{"compound": "Cs₃TlSc₂Te₆", "space_group": "C2/c, #15", "method": "HSE06", "magnetic moment [μB per atom]": 0.00}
{"compound": "Ga₂C", "space_group": "P2/m, #10", "method": "r2SCAN", "magnetic moment [μB per atom]": 0.00}
{"compound": "YCrNbO₆", "space_group": "Pmn2₁, #31", "method": "r2SCAN+U", "remark": "the magnetic order is undecided", "magnetic moment [μB per atom]": 0.22}
{"compound": "TiPtCu₂", "space_group": "P4₂/mnm, #136", "method": "r2SCAN", "magnetic moment [μB per atom]": 0.00}
{"compound": "VO2", "space_group": "Fd-3m", "method": "HSE06", "magnetic moment [μB per atom]": 0.33}
{"compound": "AgPtSe₂", "space_group": "I4₁/amd, #141", "method": "r2SCAN+rVV10", "magnetic moment [μB per atom]": 0.00}
{"compound": "Fe₁₀O₁₃(OH)₄·4H₂O", "space_group": "C2, #5", "method": "r2SCAN+U", "magnetic moment [μB per atom]": 0.00}
{"compound": "HfTe", "space_group": "R-3m, #166", "method": "rev-vdW-DF2", "magnetic moment [μB per atom]": 0.00}
{"compound": "UZrMo₄", "space_group": "R3m, #160", "method": "r2SCAN", "magnetic moment [μB per atom]": 0.00}
{"compound": "NaSrCd₂GeBi", "space_group": "P2₁/m, #11", "method": "r2SCAN", "magnetic moment [μB per atom]": 0.00}
{"compound": "Al₂SeF₄", "space_group": "P2₁, #4", "method": "r2SCAN+rVV10", "magnetic moment [μB per atom]": 0.00}
{"compound": "Li₂BeF₄", "space_group": "Fd-3m, #227", "method": "r2SCAN+rVV10", "magnetic moment [μB per atom]": 0.00}